transition-state theory on rev-vdW-DF2//r2SCAN+rVV10 (no better than guessing on published processes) gives the initial uptake of RuO4 with no inhibitor on bare W(110) versus amorphous SiO2 with 4.1 OH per nm² (precursor at 10 Pa) (remark: this method missed its lab check on sticking probabilities; first steps on ideal surfaces, not a film's selectivity; one patch of a glass that a learned potential made; the limits are for a further step that takes 1 s or no time; the slab has a lower form; this approach missed its lab check on selectivity; uptake on W(110) may be too high) a lower limit of log10 of the uptake rate on W(110) over that on SiO2 (150 °C) of 12.2, a lower limit of log10 of the uptake rate on W(110) over that on SiO2 (250 °C) of 10.7, a lower limit of log10 of the uptake rate on W(110) over that on SiO2 (350 °C) of 9.6, a upper limit of log10 of the uptake rate on W(110) over that on SiO2 (150 °C) of 24.7, a upper limit of log10 of the uptake rate on W(110) over that on SiO2 (250 °C) of 23.1 and a upper limit of log10 of the uptake rate on W(110) over that on SiO2 (350 °C) of 21.9.